formula  case  theory  remark  result
C on S's site beside C on S's site in the same plane in free-standing monolayer 2H-MoS2  -  r2SCAN+rVV10 with spin–orbit coupling  its spin or shape changed in this method; such values missed their lab check  transition level above valence band (-1/-2) 2.26 eV; transition level below conduction band (-1/-2) -0.53 eV; transition level relative to the vacuum level (-1/-2) -3.86 eV
pristine iridium (111) substrate  Sn atom (in Cl3Sn; bonded to 3 Cl, and to Ir of the surface) of reacted SnCl4 (split into Cl3Sn (on Ir) and Cl (on Ir)), surface coverage 0.98 nm⁻²  r2SCAN ΔSCF on r2SCAN+rVV10 geometries  its lab check passed, but had no case like this; its calibration, in a metal, may not carry over; other products may be lower  core-level Sn 3d5/2 binding energy (from the Fermi level, calibrated to one measured line) 485.42 eV
gas-phase dissociation ZrF4(py) → ZrF4 + pyridine  py: pyridine  B2GP-PLYP-D3(BJ)//ωB97X-D3(BJ)  not checked against measurements  bond dissociation energy at 0 K 1.14 eV
gaseous Fe(C4H6)  name: (butadiene)iron  r2SCAN-D4//ωB97X-D3(BJ)  not checked against measurements; a ground state's spin is unsure  adiabatic electron affinity 0.53 eV; anion vertical detachment energy 0.65 eV